First-principles data

1. amorphous InGaZnO4, H atom (neighbours In at 1.91 Å (which has 4 O), In at 1.95 Å (5 O); nearest O at 2.53 and 2.54 Å) at an O vacancy holding one H (charge +1; as H on metal; the missing O was bonded to 3 In and 1 Ga; nearest metals In at 1.9 Å, In at 2.1 Å, Ga at 2.4 Å, In at 2.4 Å and Ga at 3.3 Å): HSE06 on r2SCAN geometries (remark: such values missed their lab check, which had only other elements; a learned potential made the glass; includes a lasting rearrangement of the glass) C_Q(²H) 0.059 MHz, η_Q 0.21
2. amorphous In-Ga-Zn oxide (In:Ga:Zn = 4:1:1), H atom (neighbours In at 1.91 Å (which has 4 O), In at 2.04 Å (6 O); nearest O at 2.58 and 2.59 Å) at interstitial H (charge -1; as H on metal; nearest metals In at 1.9 Å, In at 2.0 Å, Ga at 2.8 Å, In at 3.0 Å and In at 3.1 Å): DFT-r2SCAN (remark: such values missed their lab check, which had only other elements; a learned potential made the glass; usually not the lowest form at this charge) C_Q(²H) 0.033 MHz, η_Q 0.52
3. amorphous form of In2O3, H atom (neighbours In at 1.78 Å (which has 5 O), In at 2.16 Å (4 O); nearest O at 2.42 and 2.60 Å; H at 2.09 Å) at an O vacancy holding two H (charge 0; as two H on metals; the missing O was bonded to 4 In; nearest metals In at 1.8 Å, In at 2.4 Å, In at 2.5 Å, In at 3.1 Å and In at 3.7 Å): HSE06 on r2SCAN geometries (remark: such values missed their lab check, which had only other elements; a learned potential made the glass) C_Q(²H) 0.053 MHz, η_Q 0.14
4. non-crystalline Ga-Zn oxide of metal composition Ga:Zn = 1:1, H atom (of a hydroxyl; nearest O at 1.035 and 1.46 Å; its O has Ga at 1.83 Å (which has 4 O), Zn at 2.00 Å (4 O)) at interstitial H (charge +1; as a hydroxyl; nearest metals Ga at 2.3 Å, Zn at 2.3 Å, Ga at 2.4 Å, Ga at 2.6 Å and Zn at 2.8 Å): LAK on r2SCAN geometries (remark: such values missed their lab check, which had only other elements; a learned potential made the glass) C_Q(²H) 0.116 MHz, η_Q 0.10
5. amorphous In-Zn oxide (In:Zn = 1:3), H atom (neighbours Zn at 1.69 Å (which has 3 O), Zn at 1.70 Å (3 O), In at 2.44 Å (5 O); nearest O at 2.94 and 3.05 Å) at an O vacancy holding two H (charge +2; as one H on metal and a hydroxyl; the missing O was bonded to 1 In and 3 Zn; nearest metals Zn at 1.9 Å, Zn at 1.9 Å, In at 2.4 Å, Zn at 2.5 Å and Zn at 3.0 Å): DFT-r2SCAN (remark: such values missed their lab check, which had only other elements; a learned potential made the glass; the sign means little, as η is near 1) C_Q(²H) -0.043 MHz, η_Q 0.96
6. amorphous In-Ga-Zn-O (In:Ga:Zn = 5:1:6), H atom (neighbours Zn at 1.71 Å (which has 3 O), In at 2.00 Å (4 O), In at 2.03 Å (4 O); nearest O at 2.69 and 2.70 Å) at an O vacancy holding one H (charge -1; as H on metal; the missing O was bonded to 2 In and 2 Zn; nearest metals Zn at 1.9 Å, In at 2.1 Å, In at 2.1 Å, Zn at 2.5 Å and In at 3.2 Å): HSE06 on r2SCAN geometries (remark: such values missed their lab check, which had only other elements; a learned potential made the glass; it may ionize in a larger cell; metals trap two of the electrons, and in HSE06 such forms are almost never as stable as charge +1; the sign means little, as η is near 1) C_Q(²H) 0.042 MHz, η_Q 0.95
7. amorphous In-Ga-Zn-O (In:Ga:Zn = 3:1:2), H atom (of a hydroxyl; nearest O at 0.966 and 2.08 Å; its O has Ga at 1.84 Å (which has 4 O), In at 2.21 Å (6 O)) at interstitial H (charge -1; as a hydroxyl; nearest metals Ga at 2.3 Å, In at 2.7 Å, In at 2.7 Å, Zn at 3.1 Å and In at 3.2 Å): LAK on r2SCAN geometries (remark: such values missed their lab check, which had only other elements; a learned potential made the glass; metals trap two of the electrons, and in HSE06 such forms are almost never as stable as charge +1; includes a lasting rearrangement of the glass) C_Q(²H) 0.295 MHz, η_Q 0.04
8. amorphous In-Ga-Zn-O (In:Ga:Zn = 4:2:3), H atom (neighbours Ga at 1.63 Å (which has 3 O), In at 2.00 Å (4 O); nearest O at 2.80 and 2.88 Å) at an O vacancy holding one H (charge +1; as H on metal; the missing O was bonded to 1 In, 1 Ga and 1 Zn; nearest metals Ga at 1.8 Å, In at 2.1 Å, Zn at 2.4 Å, In at 3.2 Å and Zn at 3.3 Å): DFT-r2SCAN (remark: such values missed their lab check, which had only other elements; a learned potential made the glass) C_Q(²H) 0.078 MHz, η_Q 0.18
9. amorphous In-Ga oxide (In:Ga = 1:1), H atom (of a hydroxyl; nearest O at 0.982 and 1.73 Å; its O has Ga at 2.04 Å (which has 5 O), In at 2.09 Å (6 O)) at interstitial H (charge +1; as a hydroxyl; nearest metals In at 2.7 Å, Ga at 2.7 Å, In at 2.7 Å, Ga at 2.8 Å and In at 2.9 Å): HSE06 on r2SCAN geometries (remark: such values missed their lab check, which had only other elements; a learned potential made the glass; includes a lasting rearrangement of the glass) C_Q(²H) 0.235 MHz, η_Q 0.05
10. non-crystalline In-Zn oxide of metal composition In:Zn = 1:2, H atom (neighbours Zn at 1.61 Å (which has 3 O), Zn at 1.76 Å (3 O); nearest O at 2.76 and 2.77 Å) at an O vacancy holding one H (charge +1; as H on metal; the missing O was bonded to 1 In and 3 Zn; nearest metals Zn at 1.6 Å, Zn at 2.3 Å, In at 2.3 Å, Zn at 2.9 Å and Zn at 3.6 Å): HSE06 on r2SCAN geometries (remark: such values missed their lab check, which had only other elements; a learned potential made the glass; includes a lasting rearrangement of the glass; the sign means little, as η is near 1) C_Q(²H) -0.048 MHz, η_Q 0.98
11. amorphous In-Ga-Zn-O (In:Ga:Zn = 1:2:1), H atom (of a hydroxyl; nearest O at 1.006 and 1.55 Å; its O has Ga at 1.86 Å (which has 5 O), In at 2.14 Å (6 O), In at 2.61 Å (4 O)) at interstitial H (charge -1; as a hydroxyl; nearest metals Ga at 2.3 Å, In at 2.4 Å, Ga at 2.6 Å, Zn at 2.6 Å and In at 2.6 Å): LAK on r2SCAN geometries (remark: such values missed their lab check, which had only other elements; a learned potential made the glass; metals trap two of the electrons, and in HSE06 such forms are almost never as stable as charge +1; includes a lasting rearrangement of the glass) C_Q(²H) 0.168 MHz, η_Q 0.08